DFT results

| crystal | space group | method | V/N [Å^3/atom] |
|---|---|---|---|
| Ti3Ca2O8 | C2/m, monoclinic | r²SCAN | 12.3 |
| Mn2NaGe2 | I4/mmm, tetragonal | revTPSS | 17.2 |
| NaHg8 | P6/mmm | r²SCAN | 25.7 |
| LaSr2 | P4/nmm, tetragonal | r²SCAN | 50.0 |
| HfW2O8 | P213 | r2SCANh | 17.4 |
| VRh11O18 | Pc, monoclinic | r2SCAN+U | 10.1 |
| PtPd2K3Cs3C6 | C2, monoclinic | r²SCAN | 26.6 |
| Zn2HgAg2 | I4/mmm, tetragonal | r2SCAN+rVV10 | 16.5 |
| Ga2LiAsTe2 | Cmc2_1, orthorhombic | r2SCAN+rVV10 | 26.8 |
| Hf3CaC2N2 | R-3m, rhombohedral | r²SCAN | 12.8 |
| Pb2Hg2ThRa | P-6m2, hexagonal | PBEsol | 31.9 |
| IrBO3 | P6_322, hexagonal | HSE06 | 9.2 |
| BaCa2 | I4/mmm | r²SCAN | 50.7 |
| Sc2SbBr2 | P-3m1, trigonal | r²SCAN | 27.7 |
| Pd5Na2P3 | C2/c, monoclinic | r²SCAN | 17.0 |
| CaRu4B4 | P42/n | PBEsol | 12.1 |